formula	symmetry	theory	result
Ba2Ga5Ge	Cmcm, #63	r²SCAN	interband ε2 (3 eV) 17; interband ε2 (5 eV) 5.6
Mg2CoGa8	P4/mmm, #123	r²SCAN	interband ε2 (3 eV) 15; interband ε2 (5 eV) 4.1
Ca4IrSn	C2/c, #15	r²SCAN	interband ε2 (3 eV) 8.4; interband ε2 (5 eV) 5.3
Sr2Zn5In	Cmcm, #63	r²SCAN	interband ε2 (0.5 eV) 107; interband ε2 (0.75 eV) 63; interband ε2 (1 eV) 46; interband ε2 (1.25 eV) 27; interband ε2 (1.5 eV) 19; interband ε2 (2 eV) 17